Calculated properties

Crystal & Space group & Functional & Remark & Energy of mixing from Zn2SnGeN4 and Zn2SnSiN4 in the Pmn21 structure [meV/atom] \\
\hline
Zn4Sn2SiGeN8 & Pm & HSE & doubtful: it includes the strain energy of another functional's geometry & 2.638 \\